Crystal & System & Functional & Remark & BDE at 0 K [eV] \\
\hline
the gas-phase dissociation Si2H6 → Si2H5 + H & - & PBE0-D3(BJ)//ωB97X-D3(BJ) & not checked against measurements & 3.59 \\
gas-phase dissociation IrCp(chd) → IrCp + chd & chd: 1,3-cyclohexadiene & r2SCAN-D4//ωB97X-D3(BJ) & not checked against measurements & 4.82 \\
gas-phase dissociation PtMe2 → PtMe + CH3 & - & CCSD(T)//ωB97X-D3(BJ) & not checked against measurements; includes a large, rough spin-orbit shift & 2.78 \\
TiF$_{2}$Cl → TiFCl + F (gas phase) & - & r2SCAN-D4//ωB97X-D3(BJ) & not checked against measurements & 6.39 \\
gas-phase dissociation PHEt → PEt + H & - & CCSD(T)//ωB97X-D3(BJ) & not checked against measurements & 3.19 \\
the gas-phase dissociation CF3CH2CH3 → CF3CH2CH2 + H & parent molecule: 1,1,1-trifluoropropane & ωB97M-V//ωB97X-D3(BJ) & not checked against measurements & 4.35 \\
the gas-phase dissociation AlCl(OEt) → AlCl + OEt & - & CCSD(T)//ωB97X-D3(BJ) & not checked against measurements; a structure keeps a stray imaginary mode & 2.84 \\
gas-phase dissociation GeMeI2 → GeI2 + CH3 & - & B2GP-PLYP-D3(BJ)//ωB97X-D3(BJ) & not checked against measurements & 1.39 \\